{"formula": "Mn₆PdFe₂", "sg": "C2/m, no. 12", "case": "+1.6% (001) biaxial strain", "xc": "PBEsol+DMFT", "remark": "not the ground state", "largest local d moment surviving at long times in the paramagnet [Bohr magnetons]": 1.938, "largest instantaneous d-electron local moment [Bohr magnetons]": 2.730, "quasiparticle mass renormalization": 2.794}
{"formula": "Au2Cr2O7", "sg": "C2/m", "xc": "PBEsol+DMFT", "largest local d moment surviving at long times in the paramagnet [Bohr magnetons]": 0.427, "largest instantaneous d-electron local moment [Bohr magnetons]": 1.785, "quasiparticle mass renormalization": 1.386}
{"formula": "V₄ZrSe₁₀", "sg": "P-3m1, no. 164", "xc": "PBEsol+DMFT", "largest local d moment surviving at long times in the paramagnet [Bohr magnetons]": 0.836, "largest instantaneous d-electron local moment [Bohr magnetons]": 1.981, "quasiparticle mass renormalization": 1.770}
{"formula": "Mn4Pd5", "sg": "I4/mmm", "xc": "PBEsol+DMFT", "remark": "not the ground state", "largest local d moment surviving at long times in the paramagnet [Bohr magnetons]": 3.883, "largest instantaneous d-electron local moment [Bohr magnetons]": 3.979}
{"formula": "CoRu₃Sc₂", "sg": "R-3m, no. 166", "case": "+2% [0001] uniaxial strain, lateral dimensions fixed", "xc": "PBEsol+DMFT", "largest local d moment surviving at long times in the paramagnet [Bohr magnetons]": 0.344, "largest instantaneous d-electron local moment [Bohr magnetons]": 1.532, "quasiparticle mass renormalization": 1.331}
{"formula": "Ti₄Mg₃CaN₈", "sg": "P1, no. 1", "xc": "PBEsol+DMFT", "largest local d moment surviving at long times in the paramagnet [Bohr magnetons]": 0.052, "largest instantaneous d-electron local moment [Bohr magnetons]": 1.377}
{"formula": "VTiN₂", "sg": "R-3m, no. 166", "xc": "PBEsol+DMFT", "largest local d moment surviving at long times in the paramagnet [Bohr magnetons]": 0.750, "largest instantaneous d-electron local moment [Bohr magnetons]": 1.931, "quasiparticle mass renormalization": 1.829}
{"formula": "Ru₂CuNi₂Co₂", "sg": "Pm, no. 6", "xc": "PBEsol+DMFT", "largest local d moment surviving at long times in the paramagnet [Bohr magnetons]": 1.031, "largest instantaneous d-electron local moment [Bohr magnetons]": 1.697, "quasiparticle mass renormalization": 2.002}
{"formula": "Ni₂PtTiGe₂", "sg": "P4mm, no. 99", "xc": "PBEsol+DMFT", "largest local d moment surviving at long times in the paramagnet [Bohr magnetons]": 0.272, "largest instantaneous d-electron local moment [Bohr magnetons]": 1.643, "quasiparticle mass renormalization": 1.293}
{"formula": "PbTi₃O", "sg": "Cmcm, no. 63", "xc": "PBEsol+DMFT", "largest local d moment surviving at long times in the paramagnet [Bohr magnetons]": 0.225, "largest instantaneous d-electron local moment [Bohr magnetons]": 1.648, "quasiparticle mass renormalization": 1.309}
{"formula": "Ni₆MnTiSc₄", "sg": "P-3m1, no. 164", "xc": "PBEsol+DMFT", "largest local d moment surviving at long times in the paramagnet [Bohr magnetons]": 3.036, "largest instantaneous d-electron local moment [Bohr magnetons]": 3.299}
{"formula": "CrMo₂W₂C₅", "sg": "Pm, no. 6", "case": "Amm2-ordered, unlike-pair fraction 25%", "xc": "PBEsol+DMFT", "largest local d moment surviving at long times in the paramagnet [Bohr magnetons]": 0.054, "largest instantaneous d-electron local moment [Bohr magnetons]": 1.855, "quasiparticle mass renormalization": 1.073}